First-principles data

DFT (r2SCAN) gives the 237Np Mössbauer spectrum of NaPdNp₂Se₄ (Cmcm) an isomeric shift of Np referred to NpAl₂ of 18 mm/s. DFT (r2SCAN) gives Mg₂CuAg (P4/mmm) an optical reflectivity R at 450 nm of 82 %, an optical reflectivity R at 550 nm of 79 %, an optical reflectivity R at 633 nm of 72 % and an optical reflectivity R at 650 nm of 71 %.